Calculated properties

According to HSE06, the Sn 3d5/2 core level of Sr2Sn (Pnma) has a core-level-to-VBM binding energy difference of 481.16 eV.
At the r²SCAN level, Y<sub>2</sub>Si<sub>4</sub>CN<sub>6</sub> (P2<sub>1</sub>/c, monoclinic) shows an average vibrational frequency of the yttrium atoms of 171 cm^-1, an average vibrational frequency of the silicon atoms of 514 cm^-1, an average vibrational frequency of the carbon atoms of 738 cm^-1 and an average vibrational frequency of the nitrogen atoms of 595 cm^-1.
At the HSE06 + SOC level, holes in HgCd3Te4 (P-4m2) shows a thermoelectric power (TEP) at 300 K with doping of 1e+18 per cubic centimetre of 454 μV/K, a thermoelectric power (TEP) at 300 K with doping of 1e+19 per cubic centimetre of 260 μV/K, a thermoelectric power (TEP) at 300 K with doping of 1e+20 per cubic centimetre of 98 μV/K and a thermoelectric power (TEP) at 300 K with doping of 1e+21 per cubic centimetre of 33 μV/K.
At the r²SCAN level, PbFCl-type SrBrF (at 300 kelvin) shows a lattice thermal conductivity of 2.9 W/(m K), an isotopically pure lattice thermal conductivity of 2.9 W/(m K), a phonon thermal conductivity for a grain size of 100 nm of 2.4 W/(m K), a lattice thermal diffusivity (D<sub>lat</sub>) of 1.6 mm²/s, a heat capacity at constant volume (C<sub>v</sub>) of 1.78 MJ/(m³ K) and a heat-capacity-weighted relative anharmonic linewidth (% of phonon frequency) of 2.8.
According to r2SCAN+U, Mn<sub>4</sub>OF<sub>6</sub> (P4<sub>2</sub>/nmc, tetragonal) has a specific isochoric heat capacity c<sub>v</sub> at T = 298 K of 0.684 J/(g K).
According to r2SCAN+rVV10, ZnInGaTe2Se2 (P1) (at 600 K) has a size of cubic forces relative to harmonic forces in per cent for classical thermal motion of 27, a percentage share of four-phonon interactions in the scattering of heat-conducting phonons of 16 and a coherence contribution to lattice thermal conductivity in percent of 4.
According to r2SCAN+rVV10, AlSiTe3 (P-31m) has a root-mean-square displacement of Al along one axis at 298 K of 0.121 angstrom, a root-mean-square displacement of Si along one axis at 298 K of 0.108 angstrom and a root-mean-square displacement of Te along one axis at 298 K of 0.110 angstrom.
According to r2SCAN+rVV10, Ba<sub>6</sub>Te<sub>5</sub>Se (C2/m, monoclinic) (at 300 kelvin) has an ω at 50% κ<sub>ph</sub> accumulation (100 nm grains) of 50 cm^-1 and an ω at 90% κ<sub>ph</sub> accumulation (100 nm grains) of 85 cm^-1.